Calculated properties

| Crystal | Symmetry | Case | Method | Remark | Result |
|---|---|---|---|---|---|
| tetragonal Pt2Si | I4/mmm, no. 139 | dilute-limit S incorporation | r2SCAN meta-GGA | it replaces Si | heat of solution at saturation 2.54 eV; change of volume 3.9 Å³ per solute atom |
| CuAl0.9In0.1Te2 | I-42d, no. 122 | disordered solid solution | r2SCAN+rVV10 | - | mixing energy 1.5 meV/atom; interaction parameter 0.065 eV per shared site; density 5.39 g/cm³; volume above Vegard's law 0.0 % |